Ca+Hf co-substituted Al0.75Sc0.25N in the zinc blende structure (cation site fractions: Ca 2.08%, Hf 2.08%), zero external stress, random alloy modelled by one Al34Sc12HfCaN48 SQS / r2SCAN+rVV10 / unit-cell volume per cation site 23.08 Å3
polar Pca2₁ Hf0.5Zr0.5O2 with cation-site fractions of 12.5% Sc and 12.5% Nb, zero external stress, random alloy modelled by one Hf12Zr12Sc4Nb4O64 SQS / r2SCAN+rVV10 / unit-cell volume per cation site 33.05 Å3 / ⟨δ_polar⟩ of the anions from fluorite sites 0.287 Å
(Gd,Ti):ZrO2, tetragonal P42/nmc, 12.5% Gd plus 6.25% Ti cation-site substitution with compensating vacancies on 3.12% of O sites, zero external stress, random alloy modelled by one Zr26Gd4Ti2O62 SQS / r2SCAN+rVV10 / unit-cell volume per cation site 33.86 Å3
lutetium-doped wurtzite Al0.75Sc0.25N (8.33% of cation sites), zero external stress, random alloy modelled by one Al32Sc12Lu4N48 SQS / r2SCAN+rVV10 / unit-cell volume per cation site 23.31 Å3 / axial ratio 1.533 / average internal structural parameter u 0.3950
AlN (wurtzite), Li content 2.08% and Hf content 4.17% of cation sites, zero external stress, random alloy modelled by one Al45Hf2LiN48 SQS / r2SCAN+rVV10 / unit-cell volume per cation site 21.12 Å3 / axial ratio 1.592 / average internal structural parameter u 0.3833
gallium-doped wurtzite AlN (16.7% of cation sites), no applied stress, one quasirandom Al40Ga8N48 supercell, single-domain homogeneous reversal by way of the h-BN-type structure / r2SCAN+rVV10 / volume per cation site (TS) 19.82 Å3 / c/a ratio at the saddle point 1.282 / calculated VBM–CBM gap (at the transition state) 3.53 eV
polar Pca2₁ HfO2 with cation-site fractions of 3.12% Al and 3.12% Nb, all stresses relaxed to zero, one SQS model Hf30AlNbO64, homogeneous (not domain-wall) switching with polar and spacer layers swapped / r2SCAN+rVV10 / volume per cation site (TS) 34.82 Å3 / calculated VBM–CBM gap (at the transition state) 3.91 eV
(Al,Si):ZrO2, tetragonal P42/nmc, 12.5% Al plus 6.25% Si cation-site substitution with compensating vacancies on 3.12% of O sites, zero external stress, random alloy modelled by one Zr26Al4Si2O62 SQS / r2SCAN+rVV10 / unit-cell volume per cation site 32.55 Å3
antipolar o-ZrO2 (Pbca) with Ge substituted at 6.25% of the cation sites, film constrained in plane to the (001) net of the polar phase, biaxially strained by -2%, own lowest-energy orientation, alloy modeled by one Zr30Ge2O64 SQS / r2SCAN+rVV10 / unit-cell volume per cation site 32.78 Å3 / mean in-plane stress (tensile positive) -5.6 GPa
polar Pca2₁ HfO2 with cation-site fractions of 3.12% Al and 3.12% Ta, fully relaxed, one Hf30AlTaO64 SQS, uniform switching through the tetragonal P4_2/nmc structure / r2SCAN+rVV10 (remark: the tetragonal structure is distorted) / volume per cation site (TS) 33.21 Å3 / calculated VBM–CBM gap (at the transition state) 4.42 eV
polar o-HfO2 with 9.38% of the cations replaced by Co and 4.69% of the O sites left vacant as compensation, fully relaxed, one Hf29Co3O61 SQS, uniform switching through the tetragonal P4_2/nmc structure / r2SCAN+rVV10 / volume per cation site (TS) 32.87 Å3 / calculated VBM–CBM gap (at the transition state) 1.29 eV
tetragonal P42/nmc HfO2 with Sc substituting 12.5% of the cation sites and charge-compensating vacancies on 3.12% of the O sites, zero external stress, random alloy modelled by one Hf28Sc4O62 SQS / r2SCAN+rVV10 (remark: the tetragonal cell is distorted, and is tetragonal only on average) / unit-cell volume per cation site 32.78 Å3
wurtzite Al0.75Sc0.25N with C and O substituting for 2.08% and 2.08% of the anions, respectively, zero external stress, random alloy modelled by one Al36Sc12CN46O SQS / r2SCAN+rVV10 / unit-cell volume per cation site 22.44 Å3 / axial ratio 1.540 / average internal structural parameter u 0.3940
wurtzite GaN with Y on 16.7% of the cation sites, (0001) film at -3% biaxial strain, one quasi-random Ga40Y8N48 cell, lowest unconstrained path found for polarization reversal in 48 formula units / r2SCAN+rVV10 / volume per cation site (TS) 24.13 Å3 / c/a ratio at the saddle point 1.723 / calculated VBM–CBM gap (at the transition state) 2.17 eV
layered hexagonal (held flat) AlN with Ti on 4.17% of the cation sites and C on 4.17% of the anion sites, stress-free, one quasi-random Al46Ti2C2N46 cell / r2SCAN+rVV10 / unit-cell volume per cation site 19.62 Å3 / axial ratio 1.259
tetragonal (P42/nmc) HfO2:Y,F with Y at a cation-site fraction of 6.25% and F at an anion-site fraction of 3.12%, zero external stress, random alloy modelled by one Hf30Y2O62F2 SQS / r2SCAN+rVV10 (remark: the tetragonal cell is distorted, and is tetragonal only on average; the atoms moved further after the cell was relaxed, which leaves some stress) / unit-cell volume per cation site 33.41 Å3